DFT results

tetragonal Pd4S(110) on top of cubic AlSb(110) was studied in r2SCAN+rVV10 (remark: this method failed a lab check: work of separation), where its work per unit area to separate the interface into two free surfaces equals 3.05 J/m². Within HSE06 + SOC, AlAsSb (Sb fraction 0.9375)/AlGaSb (Al fraction 0.6875) on a (001) AlAs0.0625Sb0.9375 substrate is found to have a barrier height for electrons going from the first layer to the second layer of 0.030 eV, a barrier height for holes going from the first layer to the second layer of -0.189 eV, a computed band gap of the first layer of 1.524 eV and a computed band gap of the second layer of 1.365 eV. Pm-3m CsHgF3(100) on Fm-3m LuN(100) was studied in r2SCAN+rVV10, where its work per unit area to separate the interface into two free surfaces equals 2.60 J/m², its shortest interatomic distance across the interface equals 2.17 Å and its interfacial dipole equals 1.10 eV. Within r2SCAN+rVV10, a bilayer with SiH on top of GaSe is found to have an Eb of 8.12 meV Å⁻², an interlayer distance d of 2.757 Å and an interfacial dipole of -0.007 eV. the hexagonal WSe2(0001)/orthorhombic Li2PdO2(011) heterojunction was studied in r2SCAN+rVV10 with HSE06 band edges, where its barrier height for holes going from the film to the substrate equals 0.15 eV and its barrier height for electrons going from the substrate to the film equals -1.68 eV. trigonal Mg(OH)2(0001) on top of hexagonal Ru(0001) was studied in r2SCAN+rVV10 (remark: this method missed its lab check), where its film ε∞,zz (z along the surface normal) equals 2.56. Within r2SCAN+rVV10 with HSE06 band edges, Pmn21 AgCd2GaS4(010) on P63mc CdS(10-10) is found to have a barrier height for holes going from the film to the substrate of 0.27 eV and a barrier height for electrons going from the substrate to the film of 0.30 eV. HfN deposited on 4H-SiC(0001) was studied in r²SCAN, where its interfacial energy γ equals 0.67 J/m².